Computed values

Task: estimate the DFT-r2SCAN result for W at the Rh(111)/TiN(111) coincidence interface with N-terminated TiN (most favorable segregation site, 1 solute per 1.00 nm², supercell with 16:13 surface cells, rotation angle 13.9°, in-plane strains in TiN of -0.4% and -0.4%) (remark: an idealized interface, with no sites tried inside the TiN).
Answer: shortest W-Rh distance from the solute 2.63 Å, Bader charge of the W solute 1.22 e, Hirshfeld magnetic moment of the W solute 0.00 μB and Voronoi volume of the W solute 13.4 Å³

Q: What does DFT-r2SCAN give for W at the coincidence heterointerface of Rh(111) on Si-terminated 3C-SiC(111) (most favorable segregation site, 1 solute per 0.75 nm², supercell with 4:3 surface cells, rotation angle 30°, in-plane strains in SiC of 0.7% and 0.7%) (remark: an idealized interface, with no sites tried inside the SiC)?
A: The shortest W-Rh distance from the solute is 2.63 Å, the Bader charge of the W solute is 1.18 e, the Hirshfeld magnetic moment of the W solute is 0.00 μB and the Voronoi volume of the W solute is 13.5 Å³.

Task: estimate the DFT-r2SCAN result for W segregated at the Σ5 (210)[001] symmetric tilt grain boundary in fcc Rh (energetically preferred site, 0.81 nm² of boundary area per solute atom).
Answer: shortest W-Rh distance from the solute 2.57 Å, Bader charge of the W solute 1.18 e and Voronoi volume of the W solute 13.6 Å³